Calculated properties

the gas-phase reaction NH3 → NH2 + H by optB88-vdW//PBE0-D3(BJ) (remark: not checked against measurements) -> heat of reaction, ΔH, at 298 K 443.2 kJ/mol
gas-phase reaction Hf(N(CH3)2)4 + cyclo[NHSiH2NHSiH2] → Hf(NHSiH2NHSiH2N(CH3)2)(N(CH3)2)3, second reactant: a molecular model of a silazane ring of two Si; surface modeled: silicon nitride by ωB97M-V//ωB97X-D3(BJ) (remark: not checked against measurements; the new group bends back onto the metal, which a surface may not allow; a structure keeps a stray imaginary mode; the bond is only partly broken in the product) -> reaction enthalpy ΔH$_{r}$ (298 K) -141.1 kJ/mol, reaction free energy ΔG at 100 °C and 1 bar -64.0 kJ/mol, reaction free energy ΔG at 200 °C and 1 bar -44.0 kJ/mol, reaction free energy ΔG at 300 °C and 1 bar -24.5 kJ/mol, reaction free energy ΔG at 400 °C and 1 bar -5.2 kJ/mol